Computed values

Within HSE12s, a slab model of the (110) surface of Ta₄WRu (~9 Å thick, outermost Ru replaced by Co) is found to have a calculated energy band gap of 0.0 eV.
Fe3CoNi in P4mm was studied in SevenNet-0 (machine-learned potential), where its lowest Γ-point phonon frequency excluding acoustic modes (imaginary reported as negative) equals 52.16 cm-1.
Within r²SCAN, the (101) ordered Ti₂Ge₀.₅Si₀.₅ surface in P4/mcc (9.6 Å thick) is found to have a surface energy γ of 2.1 J m⁻².
K₂MgGeSe₄ in I4̄2m was studied in MACE-MPA-0 (machine-learned potential) (remark: without LO-TO splitting), where its highest phonon wavenumber at q = 0 (without LO–TO splitting) equals 262 cm-1.
Within r²SCAN, Ta_W in ordered W₀.₅Mo₀.₅O₂ in P6̄m2 (1-in-4 doping, with +2% equibiaxial strain parallel to (0001)) (remark: doubtful: it includes the strain energy of another functional's geometry) is found to have a substitution energy of -1.7 eV.
the (0001) ordered Ga₀.₅Al₀.₅P surface in R3̄m (12.9 Å thick) was studied in MACE-MPA-0 (machine-learned potential), where its surface energy γ equals 0.8 J m⁻².
the (001) Ti₂Al surface in Pnma (12.6 Å thick) was studied in MS-B86bl, where its work function Φ equals 3.6 eV.
Cd2SiGeO6 in R3 was studied in mTASK, where its effective mass of electrons equals 0.29 mₑ.
Na_Sr in SrAg₂S₂ in Fddd (on 1 of 6 sublattice sites) was studied in GGA-PBEsol, where its calculated largest energy gap near the Fermi level equals 1.780 eV and its calculated HOMO-LUMO gap equals 0.000 eV.
ScTiIr in Pnma was studied in GGA-PBEsol, where its formation energy from the elements equals -0.8 eV/atom.
Within GGA-PBEsol, F substituting for O (4-fold site) in M-type GdTaO4 in C2/c (1 in 16) is found to have a lattice parameter along the a axis of 6.998 angstrom, a length of lattice vector b of 11.06 angstrom, a length of lattice vector c of 5.083 angstrom, an average distance from the impurity site to its closest neighbour of 2.079 angstrom and a relative change in volume per atom of 1.528 %.
Within SOGGA, Ru_Nb in WC-type NbN in P6̄m2 (on 1 of 18 sublattice sites) is found to have a substitution energy of 3.8 eV.